Calculated properties

We ran HSE06 on r²SCAN+rVV10 geometries on a vacuum-separated HfO₂ (010) slab containing 6 cation planes and constructed from the non-centrosymmetric orthorhombic structure (space group Pca2_1) (polar c axis, coverage of 2 H₂O per 26 Å² on each face) (remark: the same calculation in r2SCAN+rVV10 missed its lab check) and found that its surface energy σ (mean of both faces, relative to the crystal and free H2O at 0 K) is -0.1 J/m2 and its adsorption energy per H₂O relative to the bare film (negative if favorable) is -1.642 eV. We ran HSE06 on r²SCAN+rVV10 geometries on a substrate-free ZrO₂ film 8 cation layers thick, cut parallel to the (110) plane of the monoclinic P21/c crystal (biaxially strained by -1.5%, no adsorbates) (remark: not checked against measurements) and found that its surface energy σ (mean of both faces, relative to the equally strained crystal) is 1.4 J/m2, its energy above the unstrained bulk P21/c phase is 434.7 meV per cation, its excess energy of the equally strained parent bulk over the zero-strain bulk monoclinic polymorph (P21/c) is 19.4 meV per cation and its size of the vacuum-level shift from one face to the other is 0.00 eV. We ran one-shot HSE06 on r²SCAN+rVV10 orbitals and geometries on a substrate-free Hf₀.₅Zr₀.₅O₂ film 6 cation layers thick, cut parallel to the (010) plane of the monoclinic P21/c crystal (Hf and Zr on alternating planes, each surface covered with 4 H₂O per 27 Å² cell) (remark: the same calculation in r2SCAN+rVV10 missed its lab check) and found that its surface energy σ (mean of both faces, relative to the crystal and free H2O at 0 K) is -0.7 J/m2 and its adsorption energy per H₂O relative to the bare film (negative if favorable) is -0.871 eV.